DFT results

- Al(N(CH3)2)Br2(ads) on Al3Ta(110) with outermost Al layer: rev-vdW-DF2 d_min(Al–Ta), adsorbate Al to surface Ta 2.76 Å, shortest adsorbate-surface Al-Al bond length 2.81 Å, d_min(Br–Al), adsorbate Br to surface Al 2.58 Å, d_min(N–Al), adsorbate N to surface Al 2.02 Å, length of the longest Al-Br bond within the adsorbed species 2.54 Å, Al–N bond length in the adsorbate 1.99 Å